{"compound": "AlGaO3", "space_group": "R3m, No. 160", "method": "HSE06+BSE", "refractive index at 589 nm with excitons": 1.959}
{"compound": "Zn2GeO4", "space_group": "I-42m", "method": "G0W0+BSE", "refractive index at 589 nm with excitons": 1.797, "experiment": "Zn2GeO4 (R-3): refractive index 1.802 (at 589 nm, greatest principal value)"}
{"compound": "calcium disulfide", "space_group": "I4/mcm, No. 140", "method": "HSE06+BSE", "refractive index at 589 nm with excitons": 2.590}
{"compound": "AlLuY2O6", "space_group": "R-3, No. 148", "system": "(10-10) biaxial strain, ε = +1%", "method": "HSE06+BSE", "refractive index at 589 nm with excitons": 2.080}
{"compound": "MgCa2O3", "space_group": "Immm, No. 71", "system": "P = 3 GPa", "method": "HSE06+BSE", "refractive index at 589 nm with excitons": 1.963}
{"compound": "BaLa2SnO6", "space_group": "R3", "system": "+3% uniaxial strain along [0001], other dimensions held", "method": "HSE06+BSE", "refractive index at 589 nm with excitons": 2.069}
{"compound": "zirconium germanate", "space_group": "I4_1/amd, No. 141", "system": "(001) biaxial strain, ε = -1%", "method": "HSE06+BSE", "refractive index at 589 nm with excitons": 2.102}
{"compound": "lutetium oxyiodide", "space_group": "P4/nmm, No. 129", "method": "HSE06+BSE", "refractive index at 589 nm with excitons": 2.436}
{"compound": "HfLiNO", "space_group": "Pmmn, No. 59", "method": "G0W0+BSE", "refractive index at 589 nm with excitons": 2.417}
{"compound": "AlB2N3", "space_group": "P3m1, No. 156", "system": "P = 5 GPa", "method": "HSE06+BSE", "refractive index at 589 nm with excitons": 2.208}
{"compound": "Sb2ScAlO6", "space_group": "R3m, No. 160", "method": "HSE06+BSE", "refractive index at 589 nm with excitons": 2.343}
{"compound": "CuScOS", "space_group": "P4/nmm, No. 129", "system": "P = 5 GPa", "method": "HSE06+BSE", "refractive index at 589 nm with excitons": 2.980}
{"compound": "ordered Ge0.5Si0.5O2", "space_group": "Cmmm, No. 65", "system": "(001) biaxial strain, ε = -2%", "method": "HSE06+BSE", "refractive index at 589 nm with excitons": 1.939}
{"compound": "ordered Mg0.25Zn0.75O", "space_group": "Cmmm, No. 65", "system": "-2.4% [100] uniaxial strain", "method": "HSE06+BSE", "refractive index at 589 nm with excitons": 2.082}
{"compound": "zinc tantalate", "space_group": "P4_2/mnm, No. 136", "system": "-3% [001] uniaxial strain", "method": "HSE06+BSE", "refractive index at 589 nm with excitons": 2.393}
{"compound": "ZrPbO4", "space_group": "I41/a", "method": "HSE06+BSE", "refractive index at 589 nm with excitons": 2.631}